Calculated properties

Crystal & System & Method & Result \\
\hline
Ir_Si defect 4.2 Å beneath the Si-terminated MnP-type RhSi(011) surface & shortest axis b, longest axis c & rev-vdW-DF2 & height of Ir above the clean surface's top atoms -4.18 Å; displacement of Ir from the lattice site 0.26 Å; distance from Ir to the nearest Si 2.38 Å; distance from Ir to the nearest Rh 2.57 Å; Bader charge of Ir -0.69 e; largest displacement of a host atom 0.34 Å \\
(111) face of rhodium with one iridium atom incorporated substitutionally in its first atomic layer & - & rev-vdW-DF2 & height of Ir above the clean surface's top atoms -0.03 Å; displacement of Ir from the lattice site 0.03 Å; distance from Ir to the nearest Rh 2.64 Å; Bader charge of Ir -0.16 e; largest displacement of a host atom 0.02 Å \\
substitutional Ir at the Ni site 3.3 Å below the Ni/Si-terminated NiSi(010) surface & shortest axis b, longest axis c & rev-vdW-DF2 & height of Ir above the clean surface's top atoms -3.30 Å; displacement of Ir from the lattice site 0.04 Å; distance from Ir to the nearest Si 2.35 Å; distance from Ir to the nearest Ni 2.69 Å; Bader charge of Ir -1.59 e; largest displacement of a host atom 0.12 Å \\